Task: estimate the r²SCAN result for Sc2Cu3Si [P63/mmc].
Answer: density ρ 5.81 g/cm³, decomposition energy ΔE$_{d}$ (compound minus competing phases) 8 meV per atom, cohesive energy 4.53 eV atom⁻¹ and density of states at the Fermi energy 0.51 per eV per atom

Task: estimate the r²SCAN+rVV10 result for the (1 0 0) facet of orthorhombic Sn$_{2}$Bi$_{2}$S$_{5}$ [Pnma, #62].
Answer: ionization potential (semilocal DFT) 5.20 eV and electron affinity (semilocal DFT) 4.18 eV

Q: What does the study of adsorption in HSE06 (starting from r²SCAN+rVV10's structures) give for the (1 0 $\bar{1}$) facet of monoclinic ScBiSe$_{3}$ [P2$_{1}$/m, #11]?
A: The CO adsorption energy (HSE06) is -0.52 eV.

Q: What does HSE give for orthorhombic Nb$_{2}$SrO$_{4}$ [Pbcm, #57]?
A: The calculated lowest direct bandgap is 2.20 eV, the calculated electronic band gap E$_{g}$ with SOC included is 1.86 eV, the density ρ is 6.05 g/cm³ and the decomposition energy ΔE$_{d}$ (compound minus competing phases) is -49 meV per atom.

Q: What does HSE give for BaGa2As2 [P21/c]?
A: The calculated lowest direct bandgap is 1.82 eV.

Q: What does r²SCAN give for pyrochlore praseodymium stannate?
A: The position of the hole polaron level relative to the valence band edge is 1.42 eV and the energy gain upon hole self-trapping is 0.43 eV.

Q: What does revTPSS give for D03 Ta3W [Fm-3m]?
A: The atomic volume is 17.0 A^3/atom.

Task: estimate the r²SCANh result for tetragonal VAl$_{8}$Ga$_{7}$Ag$_{16}$S$_{32}$ [I$\bar{4}$, #82].
Answer: density ρ 4.25 g/cm³ and decomposition energy ΔE$_{d}$ (compound minus competing phases) 6 meV per atom

Task: estimate the r²SCAN result for tetragonal Ni$_{4}$Mo$_{4}$NbP$_{4}$ [I4/m, #87].
Answer: density ρ 8.45 g/cm³, decomposition energy ΔE$_{d}$ (compound minus competing phases) 26 meV per atom, cohesive energy 5.29 eV atom⁻¹ and density of states at the Fermi energy 0.42 per eV per atom

Q: What does r²SCAN give for the (2 1 0) facet of olivine-type beryllium aluminate?
A: The E$_{surf}$ is 2.16 J m⁻².

Q: What does r²SCAN give for the (3 1 0) facet of monoclinic GaAu$_{8}$K$_{4}$ [C2/m, #12]?
A: The E$_{surf}$ is 0.51 J m⁻².

Q: What does GGA-PBEsol give for cubic Sn$_{8}$Ga$_{7}$Pt$_{8}$Ru [F$\bar{4}$3m, #216]?
A: The ΔH$_{f}$ is -0.45 eV atom⁻¹.

Task: estimate the the study of a defect (r²SCAN, against HSE06's band edges) result for tin on the antimony site in orthorhombic Ag$_{3}$SbS$_{4}$ [Pmn2$_{1}$, #31].
Answer: ΔH$_{f}$ of the defect at E$_{F}$ = E$_{VBM}$ + E$_{g}$/2 in its most favorable growth limit 0.29 eV

Task: estimate the the study of adsorption in HSE06 (starting from r²SCAN+rVV10's structures) result for the (1 1 $\bar{1}$) facet of monoclinic indium niobate (slab: large).
Answer: CO adsorption energy (HSE06) -0.41 eV

Q: What does r²SCAN give for orthorhombic Cd$_{2}$HgGd [Cmcm, #63]?
A: The calculated band gap E$_{g}$ is 0.00 eV.

Q: What does r²SCAN give for the (0001) facet of hexagonal Al$_{3}$Ti$_{3}$C$_{5}$ [P6$_{3}$/mmc, #194]?
A: The E$_{surf}$ is 1.59 J m⁻².

Q: What does r²SCAN give for Ca2Ni4Ge3P [P4mm]?
A: The ΔH$_{f}$ is -0.66 eV atom⁻¹.

Task: estimate the r²SCAN result for the (10$\bar{1}$0) facet of trigonal SnNb$_{5}$ [P$\bar{3}$m1, #164].
Answer: E$_{surf}$ 2.19 J m⁻²

Q: What does r²SCAN give for monoclinic ZrAgRbTe$_{3}$ [P2$_{1}$/m, #11]?
A: The atomic volume is 33.3 A^3/atom.

Q: What does r²SCAN+rVV10 give for monoclinic Mg$_{2}$BaS$_{3}$ [C2/m, #12]?
A: The atomic volume is 22.2 A^3/atom.

Task: estimate the r²SCAN+rVV10 result for tetragonal TaTi$_{4}$N$_{4}$ [I4/m, #87].
Answer: Wulff shape elongation 1, flatness of the Wulff polyhedron 1.067, proportion of the equilibrium particle surface occupied by the dominant facet type 65 %, Wulff-averaged surface energy 2.05 J m⁻², formation energy of a 5 nm nanoparticle -1.568 eV atom⁻¹ and equilibrium morphology sphericity 0.81

Q: What does BEEF-vdW, on RPBE's structures give for the (0001) facet of hexagonal Co$_{3}$Mo$_{2}$Si [P6$_{3}$/mmc, #194] (slab: large)?
A: The adsorption energy ΔE$_{ads}$ of NH$_{3}$ calculated with the BEEF-vdW functional is -1.12 eV.

Task: estimate the r²SCAN result for CoIr3 [P4/mmm].
Answer: shear modulus 195 GPa and E 487 GPa

Q: What does RPBE give for monoclinic Zr$_{5}$N$_{2}$ [C2/c, #15] (compare: elements)?
A: The V$_{0}$ (RPBE) is 17.67 A^3/atom and the RPBE formation energy is -0.947 eV atom⁻¹.

Task: estimate the r²SCAN+rVV10 result for rhombohedral InYSe$_{3}$ [R3m, #160].
Answer: ΔH$_{f}$ -1.41 eV atom⁻¹

Task: estimate the r²SCAN+rVV10 result for monoclinic Sc$_{2}$YSbTe$_{3}$ [P2$_{1}$/m, #11].
Answer: net spin moment 0.00 μB/atom

Task: estimate the HSE result for monoclinic Cd$_{2}$HgS$_{3}$ [Cc, #9].
Answer: calculated lowest direct bandgap 1.52 eV

Task: estimate the r²SCAN+rVV10 result for tetragonal NbU$_{8}$Sb$_{8}$Te$_{7}$ [I4mm, #107].
Answer: density ρ 9.31 g/cm³, decomposition energy ΔE$_{d}$ (compound minus competing phases) 204 meV per atom, cohesive energy 4.62 eV atom⁻¹ and density of states at the Fermi energy 0.48 per eV per atom

Task: estimate the r²SCAN result for the (30$\bar{3}$1) facet of hexagonal Ga$_{4}$Pd$_{6}$Y [P$\bar{6}$m2, #187].
Answer: E$_{surf}$ 1.40 J m⁻²

Task: estimate the r²SCAN result for NaSr7Rh8Te8O48 [C2].
Answer: density ρ 5.34 g/cm³, decomposition energy ΔE$_{d}$ (compound minus competing phases) 18 meV per atom and cohesive energy 4.49 eV atom⁻¹

Task: estimate the r²SCAN result for SrGe7P10 [P1].
Answer: density ρ 3.82 g/cm³, decomposition energy ΔE$_{d}$ (compound minus competing phases) 43 meV per atom and cohesive energy 3.65 eV atom⁻¹

Task: estimate the HSE result for cubic TlLiRb$_{2}$Cl$_{6}$ [Fm$\bar{3}$m, #225].
Answer: calculated band gap E$_{g}$ 2.93 eV